Relaxed structures from a DFT study of K on Hf's site in HfZrO4 (P21)

They can include metastable forms and reference structures, such as a clean host or a free molecule. Learned potentials proposed many of the starting structures, and made any amorphous part.

A periodic cell (Hf15KO64Zr16, charge +1), relaxed in DD-RSH-CAM with forces of up to 0.16 eV/Å left:
96
Lattice="-0.0046 0 10.5321 10.0993 0 5.2652 -0.0023 10.1551 5.266" pbc="T T T"
O 2.31 0.912 2.017
Zr 1.147 2.498 2.48
Zr 3.831 0.04 2.832
O 2.822 3.305 3.401
O 0.15 1.246 3.879
O 5.21 1.258 3.855
O 0.196 6.286 3.853
O 0.136 3.783 4.097
O 7.871 0.768 4.53
O 2.893 5.734 4.496
O 2.825 0.805 4.632
Hf 3.844 2.551 5.124
Hf 1.122 0.061 5.444
Hf 1.132 5.074 5.367
O 7.263 3.24 6.01
O 2.249 3.423 6.076
O 2.3 7.31 6.291
O 4.905 6.262 6.448
O 4.838 1.203 6.452
O 9.755 1.375 6.628
O 4.917 3.742 6.736
O 2.281 6.092 7.051
O 7.159 0.681 7.165
O 7.246 5.818 7.184
O 2.089 0.804 7.251
Zr 6.295 2.469 7.665
Zr 6.207 7.616 7.732
Zr 1.143 2.606 7.76
Zr 0.999 7.689 7.909
Zr 8.926 0.027 7.997
Zr 3.959 5.012 8.093
Zr 8.892 5.06 8.063
O 7.875 3.295 8.613
O 7.793 8.376 8.633
O 2.827 3.371 8.698
O 2.726 8.463 8.705
O 0.029 1.385 8.984
O 5.205 6.337 9.088
O 5.129 1.224 9.223
O 0.124 6.353 9.159
O 0.177 3.849 9.349
O 5.179 8.857 9.29
O 3.743 0.893 9.424
O 5.227 3.841 9.366
O 0.12 8.91 9.397
O 7.762 0.813 9.743
O 2.785 5.882 9.726
O 7.914 5.842 9.819
Hf 3.863 7.578 10.32
Hf 8.865 2.517 10.361
Hf 8.946 7.626 10.38
Hf 3.916 2.721 10.501
Hf 6.23 10.127 10.642
Hf 1.151 5.098 10.735
Hf 6.284 5.093 10.727
O 7.251 3.308 11.281
O 2.228 3.374 11.302
O 7.291 8.377 11.252
O 2.395 8.591 11.498
O 4.884 1.304 11.737
O 9.88 1.294 11.694
O 4.876 6.321 11.688
O 9.919 6.319 11.768
O 4.947 8.784 11.829
O 4.91 3.809 11.996
O 9.932 3.83 11.966
O 9.917 8.83 12.014
O 7.213 0.716 12.423
O 7.246 5.819 12.45
O 2.208 5.915 12.399
Zr 6.249 2.508 13.04
Zr 1.072 7.631 13.032
Zr 6.299 7.613 12.976
Zr 3.663 9.815 12.951
Zr 3.808 5.041 13.323
Zr 8.895 5.058 13.34
O 7.874 3.324 13.915
O 7.926 8.328 13.896
O 2.735 8.365 14.118
O 5.241 6.312 14.343
O 0.033 8.774 14.444
O 5.245 8.852 14.46
O 5.213 3.784 14.629
O 7.879 5.827 15.098
Hf 4.032 7.48 15.528
Hf 8.972 2.48 15.63
Hf 8.847 7.619 15.66
K 1.496 10.145 15.754
Hf 6.265 5 15.965
Hf 6.182 10.125 15.991
O 7.17 8.356 16.512
O 9.906 6.392 17.025
O 4.738 8.859 17.142
O 9.955 3.872 17.226
O 9.911 8.903 17.169
Zr 8.906 10.146 18.607

A periodic cell (Hf15KO64Zr16, net moment 1 μB), relaxed in DD-RSH-CAM with forces of up to 0.21 eV/Å left:
96
Lattice="-0.0046 0 10.5321 10.0993 0 5.2652 -0.0023 10.1551 5.266" pbc="T T T"
O 2.318 0.913 2.038
Zr 1.155 2.511 2.492
Zr 3.844 0.03 2.83
O 2.841 3.306 3.397
O 0.166 1.252 3.882
O 5.218 1.264 3.854
O 0.2 6.302 3.878
O 0.143 3.798 4.112
O 7.882 0.762 4.54
O 2.908 5.744 4.541
O 2.85 0.772 4.641
Hf 3.854 2.544 5.118
Hf 1.124 0.052 5.433
Hf 1.178 5.099 5.444
O 2.215 3.329 6.037
O 7.253 3.251 6.008
O 2.169 7.723 6.034
O 4.9 6.29 6.447
O 4.851 1.214 6.459
O 9.772 1.377 6.628
O 4.891 3.758 6.73
O 7.176 0.702 7.178
O 2.183 5.836 7.201
O 7.245 5.805 7.194
O 2.074 0.782 7.264
Zr 6.283 2.496 7.67
Zr 6.219 7.608 7.742
Zr 1.145 2.607 7.759
Zr 1.077 7.617 7.825
Zr 8.952 0.014 7.999
Zr 3.863 5.043 8.069
Zr 8.908 5.068 8.09
O 7.878 3.299 8.621
O 7.811 8.375 8.635
O 2.82 3.337 8.707
O 2.777 8.417 8.677
O 0.021 1.394 8.983
O 5.187 6.342 9.081
O 5.177 1.222 9.228
O 0.133 6.354 9.158
O 5.207 8.867 9.301
O 3.781 0.909 9.395
O 5.222 3.836 9.373
O 0.167 3.85 9.368
O 0.161 8.897 9.37
O 7.796 0.8 9.763
O 2.807 5.869 9.808
O 7.9 5.855 9.822
Hf 3.878 7.583 10.319
Hf 8.882 2.528 10.367
Hf 8.963 7.642 10.385
K 1.507 0.02 10.483
Hf 3.921 2.726 10.497
Hf 1.148 5.099 10.742
Hf 6.27 5.093 10.717
Hf 6.246 10.131 10.658
O 7.249 3.307 11.277
O 2.22 3.361 11.3
O 7.296 8.38 11.261
O 2.395 8.58 11.473
O 4.887 1.304 11.732
O 9.877 1.285 11.694
O 4.881 6.326 11.701
O 9.882 6.313 11.77
O 4.958 8.787 11.835
O 4.903 3.818 12.003
O 9.919 3.822 11.981
O 9.908 8.815 12.017
O 7.216 0.723 12.437
O 2.194 5.893 12.442
O 7.237 5.811 12.459
Zr 3.665 9.818 12.94
Zr 6.249 2.519 13.039
Zr 1.079 7.629 13.039
Zr 6.298 7.604 12.991
Zr 3.818 5.057 13.344
Zr 8.898 5.063 13.35
O 7.874 3.32 13.918
O 7.924 8.338 13.902
O 2.761 8.364 14.052
O 5.236 6.321 14.353
O 0.046 8.794 14.436
O 5.245 8.854 14.482
O 5.221 3.792 14.63
O 7.878 5.836 15.101
Hf 8.967 2.484 15.642
Hf 4.006 7.518 15.563
Hf 8.882 7.627 15.64
Hf 6.254 5.024 15.972
Hf 6.21 10.119 15.998
O 7.199 8.352 16.519
O 9.908 6.394 17.033
O 9.951 3.873 17.241
O 4.78 8.868 17.164
O 9.92 8.902 17.16
Zr 8.915 10.151 18.6

A periodic cell (Hf15KO64Zr16, charge -1), relaxed in DD-RSH-CAM with forces of up to 0.13 eV/Å left:
96
Lattice="-0.0046 0 10.5321 10.0993 0 5.2652 -0.0023 10.1551 5.266" pbc="T T T"
O 2.352 0.955 2.028
Zr 1.152 2.525 2.482
Zr 3.839 0.002 2.824
O 2.823 3.338 3.406
O 5.208 1.256 3.831
O 0.166 1.256 3.867
O 0.187 6.297 3.863
O 0.126 3.791 4.103
O 7.875 0.765 4.546
O 2.851 0.763 4.625
O 2.873 5.773 4.58
Hf 3.855 2.529 5.104
Hf 1.132 0.042 5.416
Hf 1.177 5.054 5.45
O 2.186 3.257 6.005
O 7.236 3.258 6.006
O 2.292 8.02 6.124
O 4.853 1.215 6.435
O 4.871 6.3 6.469
O 9.767 1.385 6.62
O 4.869 3.761 6.721
O 7.167 0.707 7.192
O 7.231 5.799 7.188
O 2.078 0.772 7.272
O 2.114 5.643 7.269
Zr 6.27 2.508 7.661
Zr 1.17 7.614 7.7
Zr 1.15 2.606 7.753
Zr 6.221 7.598 7.757
Zr 8.96 0.005 7.989
Zr 3.829 5.031 8.079
Zr 8.901 5.071 8.084
O 7.869 3.299 8.614
O 7.806 8.388 8.646
O 2.844 3.27 8.711
O 2.801 8.4 8.722
O -0.004 1.406 8.962
O 5.192 6.333 9.102
O 0.147 6.363 9.143
O 5.084 1.176 9.188
O 0.174 8.909 9.336
O 5.21 8.861 9.338
O 0.17 3.849 9.365
O 5.233 3.809 9.38
O 3.717 0.84 9.499
O 7.788 0.805 9.762
O 2.83 5.844 9.839
O 7.888 5.857 9.816
Hf 3.88 7.583 10.347
Hf 8.873 2.521 10.364
Hf 8.958 7.647 10.382
K 1.465 0.048 10.486
Hf 3.913 2.71 10.508
Hf 1.142 5.11 10.729
Hf 6.261 5.096 10.719
Hf 6.251 10.118 10.67
O 7.243 3.313 11.273
O 2.205 3.364 11.292
O 7.279 8.368 11.266
O 2.385 8.578 11.454
O 4.929 1.313 11.712
O 9.888 1.279 11.678
O 4.885 6.325 11.728
O 9.917 6.314 11.729
O 4.956 8.788 11.877
O 4.886 3.824 12.013
O 9.893 3.807 11.975
O 9.859 8.802 12
O 7.238 0.741 12.435
O 2.189 5.888 12.449
O 7.254 5.818 12.456
Zr 6.25 2.521 13.032
Zr 1.08 7.628 13.035
Zr 6.278 7.592 13.028
Zr 3.674 9.837 12.983
Zr 3.819 5.079 13.366
Zr 8.92 5.08 13.351
O 7.872 3.334 13.919
O 7.903 8.36 13.912
O 2.777 8.332 13.993
O 5.225 6.305 14.371
O 0.046 8.792 14.422
O 5.234 8.841 14.534
O 5.215 3.788 14.631
O 7.873 5.846 15.094
Hf 8.951 2.493 15.633
Hf 3.897 7.559 15.648
Hf 8.911 7.636 15.61
Hf 6.225 5.054 15.965
Hf 6.218 10.096 15.989
O 7.238 8.356 16.534
O 9.905 6.397 17.022
O 9.926 8.903 17.144
O 9.939 3.881 17.233
O 4.86 8.883 17.229
Zr 8.916 10.148 18.585

A periodic cell (Hf15KO64Zr16, charge -3), relaxed in DD-RSH-CAM:
96
Lattice="-0.0046 0 10.5321 10.0993 0 5.2652 -0.0023 10.1551 5.266" pbc="T T T"
O 2.335 0.931 2.055
Zr 1.182 2.529 2.456
Zr 3.865 0.019 2.801
O 2.857 3.32 3.389
O 5.228 1.286 3.83
O 0.191 6.293 3.846
O 0.232 1.261 3.866
O 0.16 3.796 4.092
O 2.905 0.733 4.625
O 7.864 0.747 4.554
O 2.882 5.766 4.559
Hf 3.87 2.534 5.098
Hf 1.186 -0.001 5.412
Hf 1.193 5.054 5.444
O 2.195 3.248 5.973
O 7.269 3.292 5.974
O 2.233 7.967 6.069
O 4.868 6.329 6.449
O 4.878 1.278 6.47
O 9.747 1.404 6.643
O 4.89 3.802 6.703
O 2.159 0.719 7.195
O 7.202 0.683 7.178
O 7.233 5.81 7.186
O 2.117 5.652 7.254
Zr 1.183 2.525 7.742
Zr 6.265 2.525 7.72
Zr 1.161 7.592 7.701
Zr 6.198 7.622 7.725
Zr 8.959 0.009 8.019
Zr 3.88 0.033 8.088
Zr 3.85 5.065 8.07
Zr 8.922 5.074 8.068
O 2.862 3.31 8.617
O 7.925 3.274 8.609
O 2.823 8.398 8.643
O 7.781 8.377 8.639
O 5.402 1.29 9.102
O 0.139 6.35 9.114
O 5.2 6.365 9.097
O 5.231 3.838 9.342
O 0.165 8.897 9.316
O 5.194 8.891 9.341
O 0.179 3.83 9.365
O 3.099 0.896 9.672
O 7.955 0.727 9.812
O 7.889 5.828 9.804
O 2.839 5.859 9.818
Hf 3.885 2.549 10.356
Hf 8.939 2.511 10.367
Hf 3.849 7.63 10.363
Hf 8.928 7.614 10.361
Hf 6.245 0.013 10.666
Hf 1.17 5.103 10.716
Hf 6.235 5.083 10.707
Hf 6.221 10.128 10.702
O 7.273 3.304 11.239
O 7.215 8.337 11.234
O 2.239 3.359 11.259
O 2.179 8.36 11.263
O 4.934 1.298 11.707
O 9.948 1.263 11.674
O 4.869 6.347 11.708
O 9.902 6.278 11.71
O 4.867 8.87 11.946
O 4.927 3.829 11.998
O 9.925 3.774 11.98
O 9.79 8.743 12.022
O 7.25 0.763 12.417
O 7.242 5.826 12.446
O 2.185 5.844 12.461
Zr 6.247 2.539 13
Zr 6.226 7.626 12.99
Zr 1.137 7.654 13.006
Zr 3.841 5.065 13.329
Zr 8.915 5.064 13.334
O 7.878 3.328 13.892
O 2.831 8.375 13.911
O 7.859 8.354 13.908
O 10.077 1.385 14.211
O 5.214 6.342 14.348
O 0.009 8.753 14.4
O 5.224 3.81 14.619
O 5.22 8.904 14.582
O 7.884 5.838 15.085
Hf 8.941 2.492 15.635
Hf 3.858 7.584 15.607
Hf 8.904 7.641 15.603
K 1.231 10.119 15.89
Hf 6.235 5.06 15.965
O 7.234 8.368 16.519
O 9.906 6.391 17.001
O 9.894 8.909 17.146
O 9.963 3.885 17.226
O 4.855 8.903 17.206
Zr 8.904 10.132 18.571

A periodic cell (Hf15KO64Zr16, charge -2, net moment 1 μB), relaxed in DD-RSH-CAM with forces of up to 0.10 eV/Å left:
96
Lattice="-0.0046 0 10.5321 10.0993 0 5.2652 -0.0023 10.1551 5.266" pbc="T T T"
O 2.327 0.924 2.059
Zr 1.167 2.524 2.466
Zr 3.856 0.013 2.806
O 2.851 3.319 3.384
O 5.222 1.276 3.825
O 0.194 6.301 3.848
O 0.199 1.263 3.867
O 0.15 3.798 4.089
O 2.888 0.737 4.636
O 7.874 0.759 4.552
O 2.881 5.768 4.56
Hf 3.865 2.534 5.09
Hf 1.172 0.001 5.413
Hf 1.186 5.062 5.441
O 2.193 3.249 5.98
O 7.253 3.275 5.99
O 2.234 7.966 6.056
O 4.872 1.248 6.438
O 4.865 6.32 6.447
O 9.744 1.399 6.634
O 4.884 3.783 6.708
O 7.171 0.687 7.192
O 7.233 5.816 7.18
O 2.154 0.716 7.268
O 2.113 5.637 7.259
Zr 6.261 2.512 7.709
Zr 1.169 2.562 7.737
Zr 1.162 7.602 7.691
Zr 6.203 7.618 7.727
Zr 8.956 0.01 8.009
Zr 3.842 5.048 8.06
Zr 8.918 5.08 8.067
O 7.901 3.288 8.609
O 2.821 8.386 8.644
O 7.784 8.391 8.64
O 2.877 3.25 8.657
O 5.209 1.26 9.096
O 0.146 6.363 9.124
O 5.195 6.351 9.085
O 0.163 8.911 9.32
O 5.191 8.879 9.341
O 0.185 3.842 9.352
O 5.245 3.837 9.357
O 3.308 0.762 9.797
O 7.877 0.772 9.786
O 2.847 5.825 9.823
O 7.895 5.848 9.8
Hf 3.846 7.604 10.346
Hf 8.916 2.52 10.363
Hf 3.925 2.657 10.435
Hf 8.942 7.633 10.359
Hf 1.155 5.11 10.716
Hf 6.258 5.108 10.706
Hf 6.239 10.123 10.672
O 7.26 3.317 11.249
O 7.233 8.349 11.241
O 2.22 3.34 11.255
O 2.205 8.386 11.277
O 4.946 1.329 11.716
O 9.947 1.274 11.674
O 4.877 6.348 11.708
O 9.903 6.296 11.715
O 4.882 8.848 11.925
O 4.906 3.836 11.983
O 9.912 3.791 11.969
O 9.815 8.774 12.007
O 7.252 0.761 12.417
O 7.247 5.823 12.448
O 2.184 5.845 12.451
Zr 6.255 2.536 13.009
Zr 6.25 7.61 12.999
Zr 1.129 7.653 13.004
Zr 3.882 10.094 13.214
Zr 3.834 5.076 13.342
Zr 8.921 5.076 13.341
O 7.883 3.332 13.901
O 2.838 8.366 13.898
O 7.883 8.352 13.902
O 10.093 1.399 14.217
O 5.219 6.332 14.352
O 0.025 8.771 14.399
O 5.224 3.804 14.614
O 5.243 8.881 14.55
O 7.882 5.842 15.086
Hf 8.946 2.503 15.633
Hf 3.87 7.583 15.607
Hf 8.905 7.643 15.606
K 1.281 10.149 15.85
Hf 6.214 10.152 15.944
Hf 6.234 5.058 15.964
O 7.227 8.378 16.514
O 9.905 6.395 17.007
O 9.896 8.913 17.143
O 9.955 3.885 17.221
O 4.851 8.906 17.205
Zr 8.912 10.143 18.572

A periodic cell (Hf15KO64Zr16, charge +3), relaxed in DD-RSH-CAM with forces of up to 0.25 eV/Å left:
96
Lattice="-0.0046 0 10.5321 10.0993 0 5.2652 -0.0023 10.1551 5.266" pbc="T T T"
Zr 1.063 2.662 2.567
O 2.298 0.859 2.835
O 2.817 3.33 3.432
O 5.14 1.284 3.868
O 0.204 6.605 3.878
O 0.114 1.312 3.966
O 0.177 3.921 4.073
O 2.632 0.798 4.234
O 7.804 0.747 4.472
Hf 3.874 2.62 5.122
Hf 6.204 0.01 5.448
Hf 1.18 5.108 5.417
O 7.284 3.244 6.009
O 2.274 3.423 6.104
O 2.256 7.296 6.231
O 4.846 1.273 6.441
O 4.964 6.286 6.434
O 9.874 1.353 6.692
O 4.926 3.779 6.726
O 2.269 0.832 6.817
O 2.322 6.104 7.027
O 7.237 0.731 7.148
O 7.305 5.845 7.148
Zr 6.305 7.581 7.696
Zr 1.38 2.447 7.805
Zr 6.307 2.521 7.76
Zr 1.031 7.611 7.947
Zr 3.85 0.033 7.984
Zr 4.106 10.034 8.01
Zr 8.92 0.016 8.053
Zr 4.02 5.122 8.082
Zr 8.956 5.182 8.068
O 7.923 3.351 8.641
O 7.999 8.268 8.635
O 2.85 8.421 8.564
O 2.696 3.709 8.698
O 0.081 0.949 9.084
O 5.23 1.26 9.082
O 0.158 6.181 9.105
O 5.29 6.362 9.101
O 2.725 1.278 9.19
O 5.215 3.838 9.314
O 5.293 8.877 9.262
O 0.142 3.541 9.378
O 0.109 8.839 9.374
O 2.811 5.97 9.744
O 7.841 0.801 9.806
O 7.95 5.826 9.859
Hf 3.829 2.593 10.268
Hf 3.871 7.62 10.329
Hf 8.905 2.572 10.399
Hf 8.89 7.582 10.496
Hf 6.157 0.013 10.592
Hf 1.203 4.954 10.621
Hf 6.264 5.066 10.729
Hf 0.983 10.149 10.747
O 7.225 8.38 11.245
O 2.212 3.224 11.339
O 7.25 3.286 11.304
O 2.244 8.446 11.252
O 4.568 1.155 11.594
O 4.885 6.337 11.682
O 9.784 1.235 11.794
O 9.925 6.267 11.784
O 4.851 8.88 11.896
O 4.902 3.771 11.959
O 9.996 3.76 11.966
O 9.9 8.761 12.046
O 6.931 0.696 12.433
O 2.215 5.825 12.355
O 7.262 5.82 12.434
Zr 1.278 7.571 12.863
Zr 6.207 2.554 13.042
Zr 6.244 7.623 12.954
Zr 8.888 4.941 13.295
Zr 3.846 5.012 13.275
O 7.839 3.252 13.911
O 7.867 8.343 13.912
O 2.754 8.448 14.062
O 5.239 6.319 14.317
O 5.209 8.879 14.497
O 0.115 9.659 14.498
O 5.21 3.804 14.619
O 2.892 5.741 14.982
O 7.888 5.795 15.067
Hf 4.01 7.45 15.481
Hf 8.841 7.538 15.64
Hf 8.9 2.362 15.719
Hf 6.292 4.986 15.957
K 1.712 10.074 16.23
O 7.291 8.449 16.559
O 9.976 6.347 16.961
O 4.834 8.778 17.097
O 9.924 8.846 17.214
O 9.936 3.896 17.251
Zr 8.686 10.099 18.435
